Simulation summary

Calculations on a Ta-on-Ga substitution (TaGa) in cubic gallium monoarsenide (charge +1, spin 1/2, about D2d symmetry, nucleus: As with 4 Ga at 2.45 to 2.46 Å, 4.7 Å from the atom with the most spin, mean of 8 alike) with HSE yield a quadrupole coupling eQVzz/h of ⁷⁵As of 6.91 MHz, a field-gradient asymmetry η of 0.69 and a net spin on the atom (in its Voronoi cell) of 0.001 electrons.
With r²SCAN, we obtain for V_O–H complex near the a-HfO2/a-InGaZn4O7 interface (0.6 Å from interface 1 on the amorphous InGaZn4O7 side) (remark: one site in one model; the defect moves or rebonds away from this site; a lower state of another sort isn't counted; a lower structure may be missing; the passivant doesn't stay bonded at the defect; binding against interstitial H probably comes from the glass's unlike sites, not an attraction; a nearby site is lower; includes a wider rearrangement of the stack; its depth differs with its charge; not checked against measurements) a binding energy (positive if bound) relative to interstitial H 5.8 Å into the amorphous InGaZn4O7 (Fermi level at mid-gap of amorphous InGaZn4O7) of 1.14 eV.
Calculations on the wet-etch step in which aqueous HF2⁻ breaks the Ga-N bond of the GaN cluster model Ga(OH)2(H2O)-NHGa(OH)2(H2O) (3 extra explicit H2O, [etchant] = 1 M, incoming ligand coordinates to the metal first) with ωB97M-V/C-PCM//B3LYP-D4 (remark: this method missed its lab check; includes the metal's uptake of water; the metal may hold too few waters; forms with a further bridge, which can be much lower, were left out) yield a Gibbs energy of the product complex relative to the separated reactants (25 °C) of -61.7 kJ/mol.
Calculations on one impact of a neutral 50 eV Ar atom on Si(111), with one H on each top Si atom, after 5.2 exchanges per nm² of H for F (incident along the normal, aimed at a point 0.1 Å from the highest Si atom, on a line that passes 0.10 Å from H 1.5 Å above the top and 0.10 Å from Si at the top, slab at 0 K) with r2SCAN molecular dynamics (remark: not checked against measurements; one trajectory, not a mean) yield a kinetic energy of the reflected Ar of 2.29 eV, a share of its energy that the reflected Ar keeps of 4.6 %, a kinetic energy of the H ejected from the front of 11.60 eV, an exit angle of the H ejected from the front (from the normal) of 22 degrees, an exit angle of the reflected Ar (from the normal) of 7 degrees and a scattering angle of the reflected Ar (from its incident direction) of 173 degrees.